{"compound": "the reaction SiHF3* → SiHF2* + F* on Rh(211)", "method": "optB88-vdW//rev-vdW-DF2", "remark": "not checked against measurements", "reaction energy (each species adsorbed separately) [eV]": 0.14}
{"compound": "the reaction CH3CO* → CH3C* + O* on Ir(211)", "method": "RPBE//rev-vdW-DF2", "remark": "not checked against measurements", "reaction energy (each species adsorbed separately) [eV]": -0.18}